Computed values

Crystal & Space group & System & Theory & Remark & Result \\
\hline
hafnium niobium selenide HfNb$_{2}$Se$_{6}$ & - & Sb on the Nb site (Sb$_{\mathrm{Nb}}$) in a sheet, 1 in 6 & PBEsol & - & work function 5.25 eV \\
CuNaBrI(11-20) & P3m1, No. 156 & 4.3 Å film & HISS & - & CBM depth below vacuum 2.12 eV \\
Hf3AlC & Cmcm & - & r2SCAN+SOC & doubtful: it includes the strain energy of another functional's geometry & heat of formation -0.71 eV atom⁻¹ \\
TiGeO$_{4}$(100) & I-4m2, No. 119 & 9.3 Å film & HSE06 & - & computed E$_{g}$^dir 4.488 eV \\
Ga$_{6}$PSb$_{5}$ & Pm, No. 6 & neutral Ga vacancy (V$_{\mathrm{Ga}}$) (site 2 of 6), 24-atom cell, from the pure elements & HSE06 & doubtful: it includes the strain energy of another functional's geometry & formation enthalpy 3.27 eV \\
Cu2HgSnTe4 & I-42m & Cr substituting for Sn, 1 in 4 & PBEsol+DMFT & - & maximum long-time d-shell magnetic moment in the paramagnetic phase 4.066 μ_B; maximum equal-time d-shell moment 4.203 μ_B \\
rubidium gold iodide Rb$_{3}$AuI$_{2}$ & I4/mmm, No. 139 & (100) face, 7.6 Å film & SOGGA & - & ionisation energy 4.62 eV \\
In3AlP2As2 & P3m1 & - & HSE06 & - & computed largest spacing between adjacent energy levels near the Fermi level 1.171 eV; computed gap between the highest occupied and lowest unoccupied levels 1.171 eV \\
intermetallic Hf$_{2}$PtAu & P2$_{1}$/m, No. 11 & - & PBEsol & - & volume 18.9 Å^3/atom \\
La5Ga2 & C2/c & Si substituting for Ga, 1 in 8 & HSE06 & doubtful: the cells may differ in a second way, such as a distortion that only some of them made, so their differences needn't come from the stated change & density of states within about 0.4 eV of the Fermi energy 0.865 states/eV per atom \\
GeSiO$_{4}$(010) & Cmmm, No. 65 & 15.3 Å film & r2SCAN+D3(BJ)-ATM & - & computed E$_{g}$^dir 3.158 eV \\
intermetallic Mg$_{3}$Ru$_{2}$Ga$_{3}$ & P-62m, No. 189 & Pt on the Ru site (Pt$_{\mathrm{Ru}}$), 1 in 6 & rev-vdW-DF2 & doubtful: it includes the strain energy of another functional's geometry & energy of substitution -0.87 eV \\
potassium lithium arsenide KLi$_{2}$As & Pmmn, No. 59 & (010) face, 9.9 Å film & r2SCAN & - & CBM depth below vacuum 1.77 eV \\
NiCo$_{3}$Pd$_{2}$Fe$_{2}$Mn$_{4}$ & I4mm, No. 107 & - & PBEsol & - & heat of formation 0.03 eV atom⁻¹ \\
InSiS$_{3}$ & C2/m, No. 12 & - & PET-OMat-S+D3(BJ) (machine-learned potential) & - & bulk modulus B 34 GPa \\
Ga$_{5}$N$_{2}$PAs$_{2}$ & R3m, No. 160 & Te on the As site (Te$_{\mathrm{As}}$) (site 2 of 2), 1 in 8 & MACE-MPA-0 (machine-learned potential) & - & energy of substitution 0.43 eV \\
manganese iron germanide MnFe$_{2}$Ge & F-43m, No. 216 & (110) face, 7.9 Å film & PBEsol & - & computed energy band gap 0.00 eV \\
Ti2TaNbC4 & Pmmm & P substituting for C (next to 2 Ta and 4 Ti), 1 in 16 & HSE06 & - & energy of substitution 1.44 eV \\
intermetallic Zr$_{2}$PdNi$_{3}$In$_{2}$ & P-4m2, No. 115 & neutral Ni vacancy (V$_{\mathrm{Ni}}$) (site 3 of 3), 32-atom cell & GAM & - & density of states within about 0.4 eV of the Fermi energy 0.721 states/eV per atom \\
intermetallic YLuNi$_{2}$In$_{4}$ & Amm2, No. 38 & - & HSE06 & - & volume 20.3 Å^3/atom \\
rubidium magnesium manganese fluoride Rb$_{2}$MgMnF$_{6}$ & Fm-3m, No. 225 & - & PBEsol+DMFT & - & maximum long-time d-shell magnetic moment in the paramagnetic phase 4.919 μ_B; maximum equal-time d-shell moment 4.926 μ_B \\
CsAlSe2 & Ama2 & - & N12-SX & - & computed E$_{g}$^dir 3.798 eV \\
intermetallic MnCo$_{3}$(0001) & R-3m, No. 166 & 3.9 Å film & PBEsol & doubtful: the cells may be in different spin or electronic states, so their differences needn't come from the stated change & magnetic moment 2.14 μ_B/atom \\
SnLi$_{2}$S$_{2}$Se & Cmc2$_{1}$, No. 36 & - & LAK & - & heat of formation -1.07 eV atom⁻¹ \\
TiN$_{3}$Cl$_{3}$ & P-1, No. 2 & S on the Cl site (S$_{\mathrm{Cl}}$) (site 2 of 3), 1 in 12 & rVV10 & doubtful & computed largest spacing between adjacent energy levels near the Fermi level 0.995 eV \\
magnesium zirconium titanium oxide MgZrTiO$_{5}$ & C2/m, No. 12 & - & WC & doubtful: it includes the strain energy of another functional's geometry & heat of formation -3.17 eV atom⁻¹ \\
Ta2WVS8 & Pmm2, #25 & Te_{S} defect (next to 1 Ta and 2 V), 1 out of 16 & r2SCAN+D3(BJ) & - & unit-cell parameter a 3.276 Å; b-axis length 12.46 Å; length of lattice vector c 5.674 Å; ⟨d$_{NN}$⟩ (dopant site, 3-fold coordination) 2.722 Å; relative change in volume per atom 2.979 % \\
indium aluminum sulfide InAlS$_{2}$ & Ima2, No. 46 & (010) face, 13.5 Å film & HISS & - & computed E$_{g}$^dir 1.915 eV \\
BaAs2O6 & C2/c & P substituting for As (6-fold site), 1 in 8 & PBEsol & - & energy of substitution -2.40 eV \\
TiHf$_{2}$GeO$_{8}$ & Cmmm, No. 65 & - & mBJ & - & computed largest spacing between adjacent energy levels near the Fermi level 3.167 eV; computed gap between the highest occupied and lowest unoccupied levels 3.167 eV \\
CsRbH2Cl4 & I422 & (100) surface, 10.7 Å film & HSE06 & - & ionisation energy 7.70 eV \\
barium calcium manganese oxide Ba$_{2}$CaMnO$_{6}$ & Fm-3m, No. 225 & - & r2SCAN & - & density of states within about 0.4 eV of the Fermi energy 0.927 states/eV per atom; spin polarisation near the Fermi level 22.95 %; maximum atom-resolved spin moment 1.967 μ_B \\